First-principles data

the reaction AlF* → Al* + F* on Rh(100) | harmonic transition-state theory on rev-vdW-DF2 (remark: this method missed its lab check on barriers) | log10 kf(200 °C) in s⁻¹ -9.2 | log10 kf(300 °C) in s⁻¹ -5.4 | log10 kf(400 °C) in s⁻¹ -2.7 | log₁₀(k_−1/s⁻¹), reverse step, per site with θ = 1 for each reacting adsorbate, T = 300 °C 9.4 | log10 γ at 300 °C, γ = reaction probability per gas-surface collision 0.0
the reaction Al(CH3CH(CH2)CH3)3* + Ni(tmeda)Cl2* → Al(CH3CH(CH2)CH3)3Cl* + Ni(tmeda)Cl* on Al-terminated NiAl(100), tmeda: tetramethylethylenediamine | harmonic transition-state theory on RPBE//rev-vdW-DF2 (remark: only an estimate, as no saddle converged) | log10(kf/s⁻¹) at 200 °C, per site at unit coverages 1.7 | log10(kf/s⁻¹) at 300 °C, per site at unit coverages 3.9 | log10(kf/s⁻¹) at 400 °C, per site at unit coverages 5.5 | log₁₀(k_−1/s⁻¹), reverse step, per site with θ = 1 for each reacting adsorbate, T = 300 °C 1.2